formula	symmetry	functional	remark	m_e* [m_0]
orthorhombic Zn5S4Se	Imm2	r2SCAN+rVV10	-	0.18
tetragonal In2AlYN4	P-42m	HSE06 hybrid DFT	-	0.21
monoclinic GaIBr	C2/m	DFT-LDA	-	0.26
rhombohedral CdPbAgNaCl6	R3	r2SCAN meta-GGA	doubtful	0.93
cubic AuCaBaAs	F-43m	TM	-	0.14
RbIBr2	P63/mmc	HSE06 hybrid DFT	-	0.77
trigonal ZnCd7Te8	P3m1	DFT (PBEsol)	-	0.06
rhombohedral WCdCa2O6	R3	r2SCAN meta-GGA	-	1.29
tetragonal TiAg4S4	I-42m	DFT (PBEsol)	-	0.92
monoclinic In2SiGeS6	Cm	r2SCAN+D3(BJ)	-	0.40
orthorhombic InAlBaSe2Te2	Ama2	DFT (PBEsol)	doubtful	0.39
tetragonal Al2AsSb	I-42d	mTASK	doubtful	0.32
monoclinic Mg2Ca2Sr2As3P	Cm	HISS	-	0.33
tetragonal ZrGeO4	I41md	MS1	-	0.38
Bi4SeTe5	C2/m	HLE17	-	0.15
CaMgSbCl	R-3m	r2SCAN+D3(BJ)	-	0.35
Cs2NaLiSe2	P-4m2	TASK	-	0.64
AlSiO3	P-31m	AM05	-	1.07
CdAlAsS	R3m	HSE06 hybrid DFT	-	0.16
orthorhombic AgKRbSb	Ama2	vdW-DF-cx	-	0.48
hexagonal La2Se2HF	P-6m2	r2SCAN meta-GGA	-	0.44
rhombohedral Be5STe4	R3m	r2SCAN meta-GGA	-	0.39
monoclinic PbBaSr2S4	P2/m	r2SCAN meta-GGA	doubtful	0.48
MgZnSe2	R3m	optB88-vdW	-	0.13
Ba2CdS3	Immm	DFT (PBEsol)	-	0.29
tetragonal HfSr2S4	I4/mmm	HLE16	doubtful	0.33
InGa3Sb4	Pmm2	mBJ	-	0.04
hexagonal KBrF2	P63/mmc	BLYP	-	1.19
monoclinic LuYSi2O7	C2	DFT-LDA	-	0.50
tetragonal Al2TeSe4	I4/m	LDA+SOC	-	0.62
CdHgZnS3	Pmm2	DFT (PBEsol)	-	0.08
Li2SnO3	Cmmm	r2SCAN meta-GGA	-	0.35